First-principles data

DFT (PBE) predicts that ordered Cd0.5Zn0.5Te (R3m, rhombohedral) (sheared by +3.6% between the [1-100] and [0001] axes) has an elastic strain energy of 1.898 meV atom⁻¹ and a shear component of the stress tensor of 0.509 GPa.

PET-OMAD-S (machine-learned potential) predicts that Mg3Ag13 (P4mm, tetragonal) (-2% biaxial strain parallel to (001)) has an elastic strain energy of 5.203 meV atom⁻¹ and a mean in-plane normal stress in the tension-positive convention of -2.566 GPa.